Q: What does LAK give for Cd substituting for Tl in Tl2ZrF6 [P-3m1] (1 in 6) (remark: doubtful: it includes the strain energy of another functional's geometry)?
A: The substitution energy is 1.57 eV.

Task: estimate the DFT-PBEsol result for the (10-10) surface of Pd2NiSb6 [P-31m] (17.2 Å film).
Answer: electron work function 4.63 eV

Q: What does rev-vdW-DF2 give for Pt2Pd2Sn (110) [C2/m, #12] (10.2 Å thin film)?
A: The near-Fermi-level density of states (DOS, window half-width ≈ 0.2 eV) is 0.843 states/eV per atom.

Task: estimate the DFT-r2SCAN result for La3Cu (100) [Pnma, #62] (10.5 Å thin film).
Answer: near-Fermi-level density of states (DOS, window half-width ≈ 0.2 eV) 1.256 states/eV per atom

Task: estimate the DFT-HSE06 result for the (11-20) surface of CsScMnBr6 [P312] (10.2 Å film).
Answer: surface energy σ 0.14 J m-2

Q: What does DFT-PBEsol give for Sn substituting for Ga in GaGeO3 [P-31m] (16.7% Sn)?
A: The calculated width of the largest electronic gap close to EF is 1.684 eV and the calculated energy of the lowest unoccupied state relative to the highest occupied state is 0.000 eV.

Task: estimate the DFT (LDA) result for LaPd5P [P4/mmm].
Answer: near-Fermi-level density of states (DOS, window half-width ≈ 0.4 eV) 0.377 states/eV per atom

Q: What does DFT-r2SCAN give for Zr3W3Al2C4 [P-3m1, #164]?
A: The near-Fermi-level density of states (DOS, window half-width ≈ 0.4 eV) is 0.356 states/eV per atom.

Q: What does HSEsol give for La2Pd6B (0001) [R-3m, #166] (15.4 Å thin film)?
A: The near-Fermi-level density of states (DOS, window half-width ≈ 0.2 eV) is 0.222 states/eV per atom.

Q: What does optB88-vdW give for Ga substituting for Ge (site 3 of 3) in La2Pt3AgGe4 [C222] (1 in 12) (remark: doubtful: it includes the strain energy of another functional's geometry)?
A: The substitution energy is -0.06 eV.

Task: estimate the MVS result for RuRhAl2 (110) [Fm-3m, #225] (8.4 Å thin film).
Answer: near-Fermi-level density of states (DOS, window half-width ≈ 0.2 eV) 0.480 states/eV per atom

Task: estimate the SCAN+rVV10 result for CuAgBiF8 [Cm].
Answer: magnetization M 0.10 μB/atom